DFT results

cobalt silicide CoSi2 [No. 225], fluorite structure, uniaxial tension along [100], all other stress components relaxed by r2SCAN (remark: not checked against measurements; run without spin, though a magnetic state lies lower at the highest stress; approximate; only a few wavevectors were tested) => true stress at the onset of the first instability (soft phonon mode) 14.4 GPa, relative elongation ΔL/L0 at the first loss of stability 13.9 %
Ta [No. 229], uniaxial tension along [111] superimposed on a constant hydrostatic pressure of 4 GPa, other stress components relaxed, stress and strain relative to the hydrostatic state by r2SCAN (remark: not checked against measurements; approximate; only a few wavevectors were tested) => true stress at the onset of the first instability (soft phonon mode) 23.5 GPa, relative elongation ΔL/L0 at the first loss of stability 20.1 %